Calculated properties

* AlGaGeSiAs2 (P63mc, hexagonal): HSE06 electron Fermi-surface complexity factor calculated with the HSE06 hybrid functional 21.7, minimum eigenvalue of the electron effective mass tensor at the HSE06 level 0.26 m0, largest principal electron effective mass (HSE06) 0.89 m0, assured electron complexity factor (HSE06) 21.7, assured HSE06 electron DOS effective mass 2.65 m0, limited conduction-band DOS effective mass from HSE06 2.65 m0